orthorhombic Hf3Fe (Pnma)
functional: LDA (VWN)
calculated Eg: 0.0 eV

cubic MnCo7 (Fm-3m)
functional: MGGAC
density of electronic states g(E) within roughly 0.2 eV on either side of the Fermi level: 0.549 states/eV per atom
spin polarisation near the Fermi level: -51.25 %
maximum local spin moment: 3.352 μ_B

orthorhombic RbMg3CdP3 (Pmm2), on the lattice of CsMg3CdP3
functional: PBEsol
incompressibility: 27 GPa

monoclinic Bi2RuFeO6 (Cm)
functional: LAK
magnetic moment: 0.6 μB per atom

Sc4Co2PdZn (R-3m), no spin
functional: PBEsol
volume: 16 Å^3/atom

orthorhombic Mo4Co2NiAg (Pmm2)
functional: r²SCAN
volume: 14 Å^3/atom

rhombohedral Bi3InS6 (R3m)
functional: MACE-MPA-0+D3(BJ) (machine-learned potential)
stiffness matrix element C44: 14.58 GPa
Poisson's ratio (Voigt–Reuss–Hill average): 0.296

Ni3Cu6Sn2Bi (P3m1)
functional: SevenNet-l3i5 (machine-learned potential)
remark: without LO-TO splitting
highest phonon wavenumber at q = 0 (without LO–TO splitting): 216 cm⁻¹

tetragonal Cu2CoAl3 (P4/mmm)
functional: HSE06
remark: doubtful: it includes the strain energy of another functional's geometry
E_f: -0.4 eV per atom

monoclinic BaMgAg2Au3 (C2)
functional: PBEsol
incompressibility: 81 GPa

triclinic FeVP2O8F2 (P-1)
functional: WC
volume: 11 Å^3/atom

hexagonal Hf3Sn (P63/mmc)
functional: vdW-DF3-opt1
density of electronic states g(E) within roughly 0.2 eV on either side of the Fermi level: 0.758 states/eV per atom

C10H4N2S2 (P-1), -0.5% biaxial strain in the (010) plane
functional: HSE06+D3
calculated smallest direct gap: 3.007 eV
harmonic mean of the directional hole effective masses: 2.033 m_0

AlB2-type manganese diboride
functional: r2SCAN+SOC
remark: not the ground state
magnetic moment: 1.0 μB per atom
lab value: saturation moment per atom 0.0633 μB (AlB2 type)

monoclinic VNbCN (C2/m)
functional: LDA
remark: doubtful: it includes the strain energy of another functional's geometry
E_f: -1.1 eV per atom

tetragonal W2FePt9 (P4/mmm)
functional: EAM (force field)
volume: 15 Å^3/atom